DFT results

Within HSE06+D3, W4(N2)(N3H)(N3)22 (P1, #1) is found to have a calculated electronic band gap of 0.75 eV. Within r2SCAN+rVV10, Nb2CSe2 (P3m1) is found to have a G of 51 GPa and a Young's modulus (Y) of 124 GPa. In5O5(OH)Cl4 (Cmc21, #36) was studied in optB86b-vdW, where its ΔE_f equals -1.52 eV/atom. The (10-17) surface plane of NaSc(CO3)2 (R-3, #148) was studied in r2SCAN, where its surface energy equals 0.53 J/m2. Within r2SCAN+U, K18Ni10Sn11O40 (P1, #1) is found to have a volume of 13.4 Å3/atom. Within G0W0 from r2SCAN (with r2SCAN's spin-orbit coupling added), GaAl3Te6 (P1, #1) is found to have a calculated smallest direct gap from G0W0 with spin-orbit coupling of 2.04 eV and a smallest vertical gap minus band gap by single-shot GW including spin-orbit effects of 0.18 eV. Within DD-r2SCANH with spin-orbit coupling, As6S5 (P1) is found to have a calculated electronic band gap of 2.51 eV. ScGa2Al (P4/mmm) was studied in r2SCAN, where its ΔE_f equals -0.50 eV/atom. When C (diamond, Fd-3m) is measured, the surface energy is 5 J/m² (freshly cleaved, rounded value). The (110) surface plane of diamond (carbon) was studied in r2SCAN, where its surface energy equals 4.89 J/m2. The (20-21) surface plane of Ti6InGa (P-6m2, #187) was studied in r2SCAN, where its surface energy equals 1.78 J/m2. Within r2SCAN, LuY3Ti4O14 (R-3m, #166) is found to have a G of 111 GPa and a Young's modulus (Y) of 282 GPa. Within r2SCAN, In4Sn3O12 (P-1) is found to have a volume of 12.2 Å3/atom.